Simulation summary

phosphorene monolayer in contact with Sc(0001) / r2SCAN+rVV10 (remark: the sheet didn't stay whole) / unrelaxed work of separation W_sep: 3.674 J/m2 / vertical distance between the monolayer and the surface: 1.978 Å / contact work function: 3.699 eV / change in vacuum level upon adsorption of the 2D material: 0.922 eV
Bi₂Se₃ monolayer in contact with Ta(110) / r2SCAN+rVV10 (remark: the sheet didn't stay whole) / unrelaxed work of separation W_sep: 5.344 J/m2 / vertical distance between the monolayer and the surface: 1.891 Å / contact work function: 4.917 eV / change in vacuum level upon adsorption of the 2D material: 0.185 eV